DFT results

Crystal	Functional	Calculated excess of the least direct gap over the band gap, by the optimally tuned hybrid [eV]	Tuned share of exact exchange at short range [%]	Spread of the Wannier function that it's tuned on [Å²]
CsCl-type CaO	an optimally tuned hybrid (PBE-based)	0.35	26.9	1.25